When tetragonal Pb2MgMoO6 (space group I4/m) is calculated with DFT (PBEsol) (remark: doubtful), the reciprocal of the direction-averaged inverse hole effective mass is 0.673 m_0.

We ran DFT (r2SCAN) on a 2D form of monoclinic HfZrS2Se2 (space group Cm) (1 layer) and found that its reciprocal of the direction-averaged inverse hole effective mass is 0.226 m_0.

When orthorhombic HfS2 (space group Pca21) is calculated with DFT (PBEsol), the reciprocal of the direction-averaged inverse hole effective mass is 0.343 m_0 and the maximum zone-centre vibrational frequency of the computational cell is 380.5 1/cm.

When a 2D form of orthorhombic SnO (space group Pmn21) (1 layer) is calculated with r2SCAN+rVV10, the reciprocal of the direction-averaged inverse hole effective mass is 0.963 m_0.